First-principles data

| crystal | symmetry | case | method | remark | result |
|---|---|---|---|---|---|
| AgCl6KRu | P312 | substitutional selenium on the chlorine site (Se_Cl), 16.7% Se doping | LMBJ | - | net spin moment of the cell 1 μB; largest spin moment on one atom 0.971 μB |
| Hg2ZnSTe2 | P3m1 | Li substituting for Hg (next to 4 Te), 1 in 8 | vdW-DF-C09 | doubtful | net spin moment of the cell 0.004 μB; largest spin moment on one atom 0.001 μB |
| CuGaMn | P6_3/mmc | - | HSEsol | - | net spin moment of the cell 45.34 μB; largest spin moment on one atom 3.972 μB |
| kesterite Cu2GeS4Zn | I-4 | substitutional rhodium on the germanium site (Rh_Ge), on 1 of 4 sublattice sites | PBEsol | - | net spin moment of the cell 1 μB; largest spin moment on one atom 0.441 μB |
| BaTlAs | P3m1 | Cd substituting for Tl, 1 in 9 | PBEsol | doubtful | net spin moment of the cell 0.481 μB; largest spin moment on one atom 0.065 μB |
| O4SiZn2 | I-42d | substitutional manganese on the zinc site (Mn_Zn), on 1 of 12 sublattice sites | PBEsol | - | net spin moment of the cell 5 μB; largest spin moment on one atom 4.094 μB |
| Hf2S3Se5Zr2 | P1 | substitutional arsenic on the selenium site (As_Se) (site 4 of 5), on 1 of 10 sublattice sites | r2SCAN+D3(BJ)-ATM | doubtful | net spin moment of the cell 0.330 μB; largest spin moment on one atom 0.082 μB |
| X1-La2O5Si | - | substitutional boron on the silicon site (B_Si), on 1 of 4 sublattice sites | r2SCAN | doubtful: the cell isn't fully relaxed | net spin moment of the cell 1 μB; largest spin moment on one atom 0.522 μB |
| Cs3RhF6 | R-3 | neutral F vacancy, 30-atom cell | WC | - | net spin moment of the cell 1 μB; largest spin moment on one atom 0.789 μB |
| CoLaN3 | P-1 | neutral missing cobalt atom (v_Co), calculated in a cell of 30 atoms | DD-r2SCANH | - | net spin moment of the cell 1 μB; largest spin moment on one atom 1.657 μB |
| Cs2ScAgF6 | Fm-3m | neutral Ag interstitial, 40-atom cell | LDA | doubtful | net spin moment of the cell 0.470 μB; largest spin moment on one atom 0.206 μB |
| CoO6Pb2W | C2/m | substitutional gallium on the cobalt site (Ga_Co), on 1 of 4 sublattice sites | r2SCAN+rVV10 | not the ground state | net spin moment of the cell 8 μB |
| M-O4TaY | C2/c | substitutional sodium on the yttrium site (Na_Y), on 1 of 4 sublattice sites | rMGGAC | - | net spin moment of the cell 2.004 μB; largest spin moment on one atom 0.446 μB |
| wurtzite SeZn | - | substitutional germanium on the selenium site (Ge_Se), on 1 of 18 sublattice sites | PBEsol | doubtful | net spin moment of the cell 0.250 μB; largest spin moment on one atom 0.051 μB |
| Ba2BiNbO6 | R3 | neutral Nb interstitial, 30-atom cell | PBEsol | doubtful | net spin moment of the cell 0.125 μB; largest spin moment on one atom 0.034 μB |
| H6KRhSr | F-43m | neutral missing hydrogen atom (v_H), calculated in a cell of 36 atoms | TASK | - | net spin moment of the cell 1 μB; largest spin moment on one atom 0.337 μB |
| SSe2Y2 | Cmcm | neutral missing sulfur atom (v_S), calculated in a cell of 30 atoms | PBEsol | doubtful: the moment doesn't fit the electron count, so bands are partly filled on this k-mesh | net spin moment of the cell 0.888 μB; largest spin moment on one atom 0.056 μB |
| Cl6Cs2TiTl | R-3 | neutral thallium self-interstitial (Tl_i), calculated in a cell of 30 atoms | r2SCAN | - | net spin moment of the cell 4 μB; largest spin moment on one atom 1.325 μB |
| Mo2STe7W2 | P1 | substitutional antimony on the tellurium site (Sb_Te) (site 6 of 7), on 1 of 14 sublattice sites | MGGAC | doubtful: the moment doesn't fit the electron count, so bands are partly filled on this k-mesh | net spin moment of the cell 0.725 μB; largest spin moment on one atom 0.150 μB |
| SrV2O6 | C2/m | Ag substituting for Sr, 1 in 6 | SOGGA11 | - | net spin moment of the cell 1 μB; largest spin moment on one atom 0.399 μB |
| BaHgSnSr | F-43m | neutral barium-on-mercury antisite defect (Ba_Hg), calculated in a cell of 32 atoms | r2SCAN+rVV10 | doubtful: the moment doesn't fit the electron count, so bands are partly filled on this k-mesh | net spin moment of the cell 0.517 μB; largest spin moment on one atom 0.063 μB |
| ζ-Nb2O5 | - | substitutional germanium on the niobium site (Ge_Nb), on 1 of 8 sublattice sites | optB86b-vdW | - | net spin moment of the cell 1 μB; largest spin moment on one atom 0.563 μB |
| I2O2Sr2Zn | C2/m | substitutional selenium on the iodine site (Se_I), on 1 of 12 sublattice sites | rVV10 | - | net spin moment of the cell 1.001 μB; largest spin moment on one atom 0.370 μB |
| Mo2Se3Te | Imm2 | Bi substituting for Mo (site 2 of 3), 25% Bi | r2SCAN+rVV10 | doubtful | net spin moment of the cell 0.906 μB; largest spin moment on one atom 0.701 μB |